We ran RPBE on the (001) surface of UHf3C4 (uranium hafnium carbide) (C2/m) and found that its N adsorption energy (RPBE) is -0.89 eV.
We ran RPBE on the (010) surface of Er3Rh2Ge3 (Cmcm) and found that its N adsorption energy (RPBE) is -0.38 eV.
When the (10-1) surface of CrNb10VAsTe15 (Pm) (slab: large) is calculated with RPBE, the N adsorption energy (RPBE) is -1.16 eV.
When the (001) surface of Co3B (cobalt boride) (I4/mcm) (slab: large) is calculated with RPBE, the N adsorption energy (RPBE) is -0.66 eV, the O adsorption energy (RPBE) is -0.44 eV and the difference in energy of adsorption (N minus O) at the GGA-RPBE level is -0.22 eV.
We ran RPBE on BeAl4As4Te (Imm2) (slab: large) and found that its N adsorption energy (RPBE) is 0.82 eV.
When the (100) surface of Fe-Co compound Fe3Co (P4/mmm) is calculated with RPBE, the N adsorption energy (RPBE) is -0.82 eV.
When the (0001) surface of WC-type WN is calculated with RPBE, the N adsorption energy (RPBE) is -1.44 eV.
When the (100) surface of Ru-Rh compound RuRh (Pmma) is calculated with RPBE, the N adsorption energy (RPBE) is -0.57 eV, the O adsorption energy (RPBE) is -0.08 eV and the difference in energy of adsorption (N minus O) at the GGA-RPBE level is -0.48 eV.
We ran RPBE on the (001) surface of Ba2EuZn2 (I4/mmm) and found that its N adsorption energy (RPBE) is -0.28 eV.
We ran RPBE on the (001) surface of NiRh3 (Cmcm) and found that its N adsorption energy (RPBE) is -0.42 eV, its O adsorption energy (RPBE) is 0.42 eV and its difference in energy of adsorption (N minus O) at the GGA-RPBE level is -0.83 eV.
We ran RPBE on the (100) surface of La4InTe3 (lanthanum indium telluride) (Pm-3m) and found that its N adsorption energy (RPBE) is -0.44 eV.
When the (10-10) surface of ScSe (P63/mmc) is calculated with RPBE, the N adsorption energy (RPBE) is -1.22 eV.